A gain peak (mostly the antisymmetric C-H stretch of CH3 bonded to Si) in the infrared difference spectrum (after less before, reacting groups only, field normal to the surface, 20 cm-1 line width) of the step O-H* + SiMe3Cl → O-SiMe3* + HCl on amorphous SiO2 surface with 4.1 OH groups per nm² (1.5 nm² per periodic cell) was studied in r2SCAN+rVV10 (remark: such values missed their lab check in r2SCAN+rVV10; one small patch, and a learned potential made the glass; the product may have lower forms), where its harmonic frequency equals 3098 cm⁻¹.